Computed values

| compound | symmetry | functional | result |
|---|---|---|---|
| monoclinic SrLaMnNbO6 | Pc, no. 7 | r²SCAN+U | average spin moment ms per Mn site including the moments it induces 5 μB |
| monoclinic Na2Tl3RuO6 | C2/m, no. 12 | r2SCAN meta-GGA | average spin moment ms per Ru site including the moments it induces 1.29 μB |
| tetragonal WPd6Ga | P4/mmm, no. 123 | r2SCAN meta-GGA | average spin moment ms per W site including the moments it induces 0.67 μB |
| CsRbTcO4 | P21/m | r2SCAN meta-GGA | average spin moment ms per Tc site including the moments it induces 1 μB |